Calculated properties

At the RPBE level, a single Co adatom on one layer of pseudomorphic Cu on Ru(0001) (remark: not checked against measurements; the added element's arrangement is assumed) shows an adatom migration barrier for hopping in the most favorable direction of 0.077 eV and an Ea (exchange mechanism, adatom with surface atom) of 0.434 eV.
According to r2SCAN+rVV10, a single Pt atom adsorbed on monolayer MoS2 (remark: this method missed its lab check on barriers) has an adatom migration barrier for hopping in the most favorable direction of 0.653 eV.
At the RPBE level, a single Cu adatom on Mg-substituted W(110) (Mg in 1/4 of the top layer) (remark: not checked against measurements; the added element's arrangement is assumed) shows an adatom migration barrier for hopping in the most favorable direction of 0.705 eV.
According to RPBE, a single copper adatom on the clean tantalum-terminated (0001) surface of θ-TaN (remark: the same calculation in r2SCAN+rVV10 missed its lab check on barriers) has an adatom migration barrier for hopping in the most favorable direction of 0.148 eV.
According to RPBE, a lone ruthenium adatom on a pseudomorphic Pt monolayer film on Ir(111) (remark: not checked against measurements; the added element's arrangement is assumed) has an adatom migration barrier for hopping in the most favorable direction of 0.154 eV.
According to RPBE, a single Co atom adsorbed on the Cu(111) surface at a biaxial tensile strain of 3% (remark: not checked against measurements) has an adatom migration barrier for hopping in the most favorable direction of 0.046 eV.
At the HSE06//r2SCAN+rVV10 level, one Co atom adsorbed on Si(111) with each topmost Si atom capped by a single Cl (remark: the same calculation in r2SCAN+rVV10 missed its lab check on barriers; the adatom is metastable, as it's lower once it enters or rearranges the surface; it may sink or react before it hops; it lies within the top layers, so is no ordinary adatom) shows an adatom migration barrier for hopping in the most favorable direction of 0.337 eV.
According to GGA-PBEsol, a single Ru adatom on Al-substituted Mo(110) (Al in 1/4 of the top layer) (remark: not checked against measurements; the added element's arrangement is assumed) has an adatom migration barrier for hopping in the most favorable direction of 1.014 eV.